DFT results

P42/nmc-phase HfO2 whose cation sites are 6.25% Ba and whose O sites are 3.12% vacant, the vacancies compensating the dopant, coherent with the (111) plane of the polar phase at +2% biaxial strain, in its own most stable orientation, one SQS supercell (Hf30Ba2O62) / DFT (LDA) (remark: not checked against measurements; the tetragonal cell is distorted, and is tetragonal only on average) / shortest axis of the pseudocubic unit cell: 5.080 Å / intermediate pseudo-cubic cell parameter: 5.090 Å / pseudocubic long-axis length: 5.208 Å
Ga-substituted Pbca ZrO2 (antipolar orthorhombic), Ga/(all cations) = 6.25%, compensating O vacancy site fraction = 1.56%, coherent with the (111) plane of the polar phase at +1% biaxial strain, in its own most stable orientation, one SQS supercell (Zr30Ga2O63) / DFT-PBEsol (remark: not checked against measurements) / shortest axis of the pseudocubic unit cell: 5.034 Å / intermediate pseudo-cubic cell parameter: 5.091 Å / pseudocubic long-axis length: 5.250 Å
Y-substituted Pbca HfO2 (antipolar orthorhombic), Y/(all cations) = 6.25%, compensating O vacancy site fraction = 1.56%, coherent with the (111) plane of the polar phase at +3% biaxial strain, in its own most stable orientation, one SQS supercell (Hf30Y2O63) / DFT (LDA) (remark: not checked against measurements) / shortest axis of the pseudocubic unit cell: 5.070 Å / intermediate pseudo-cubic cell parameter: 5.078 Å / pseudocubic long-axis length: 5.234 Å
substoichiometric polar Pca2_1 Hf0.5Zr0.5O2 with uncompensated oxygen vacancies occupying 3.12% of the O sublattice, coherent with the (001) plane of the polar phase at -2% biaxial strain, in its own most stable orientation, one SQS supercell (Hf16Zr16O62) / DFT (r2SCAN) (remark: not checked against measurements) / shortest axis of the pseudocubic unit cell: 4.951 Å / intermediate pseudo-cubic cell parameter: 5.156 Å / pseudocubic long-axis length: 5.276 Å